DFT results

hybrid DFT (HSE06) gives rhombohedral FeAuF$_6$ in R$\bar{3}$ ((10$\bar{1}$0) plane strained biaxially by +1.6%, remaining dimensions unchanged) a maximum spin magnetic moment on a single atom of 4.185 μ_B, an energy relative to the unstrained structure of 1.650 meV/atom and an average in-plane stress (σ$_{xx}$ + σ$_{yy}$)/2 (tensile > 0) of 1.112 GPa.
vdW-DF-cx gives Co2GeS4 in I-42m a maximum spin magnetic moment on a single atom of 1.811 μ_B.
TASK predicts that cubic Mn$_2$CoAl in F$\bar{4}$3m (strained +4.5% in shear between [110] and [001]) (remark: doubtful: the run may have ended in a false, metastable or unconverged electronic or spin state) has a maximum spin magnetic moment on a single atom of 3.793 μ_B.
r2SCAN+rVV10 gives trigonal Pb$_2$NiF$_6$ in P$\bar{3}$ (keeping the Sn$_2$NiF$_6$ lattice) a maximum spin magnetic moment on a single atom of 1.748 μ_B.
hybrid DFT (HSE06) predicts that orthorhombic CuGeO3 in Pmma (remark: not the ground state) has a maximum spin magnetic moment on a single atom of 0.775 μ_B.
DFT (PBEsol) predicts that RuNiAg2 in Fm-3m has a maximum spin magnetic moment on a single atom of 1.555 μ_B.
MS2 predicts that trigonal LiRuF$_6$ in P312 (biaxial ε$_∥$ = -1.2%, (0001) plane) has a maximum spin magnetic moment on a single atom of 2.124 μ_B.
r2SCAN+rVV10 predicts that TiCrNiAl in F-43m has a maximum spin magnetic moment on a single atom of 3.720 μ_B.